At the DD-RSH-CAM level, As substituting for O (5-fold site) in orthorhombic CaTiO3 (Pnma) (1 in 24) shows a calculated gap between filled and empty levels of 1.841 eV, a net spin moment of the cell of 1 μB and a largest spin moment on one atom of 0.401 μB.

According to DFT (LDA), Pb4Sn3Se2Te5 (Cm, No. 8) has a calculated gap between filled and empty levels of 0.097 eV.

At the DFT-PBEsol level, InGa2AlSb4 (I-42m, No. 121) shows a calculated gap between filled and empty levels of 0.122 eV.

According to DD-RSH-CAM, K replacing vanadium (9-fold site) in beta-V2O5 (on 1 of 8 sublattice sites) has a calculated gap between filled and empty levels of 1.511 eV, a net spin moment of the cell of 2 μB and a largest spin moment on one atom of 0.938 μB.

At the DFT-HSE06 level, CaV2O5 (Pmmn, No. 59) (remark: not the ground state) shows a calculated gap between filled and empty levels of 3.124 eV and a largest spin moment on one atom of 0.777 μB.

At the DFT-HSE06 level, Ce replacing Y in 2H delafossite YCuO2 (on 1 of 8 sublattice sites) shows a calculated gap between filled and empty levels of 2.299 eV, a net spin moment of the cell of 1 μB and a largest spin moment on one atom of 0.919 μB.

At the r2SCAN+D3(BJ)+SOC level, Mo replacing Ti in TiS2 (I4_1/amd, No. 141) (on 1 of 8 sublattice sites) shows a calculated gap between filled and empty levels of 0.000 eV.

At the DFT (LDA) level, a neutral Ge-site vacancy (site 7 of 11) in SnGe15 (Amm2, No. 38) (32-atom supercell) shows a calculated gap between filled and empty levels of 0.000 eV.